Computed values

Within rVV10, ThSe₂Cl₂ [C2/m, monoclinic] is found to have an electron effective mass of 0.37 m_e.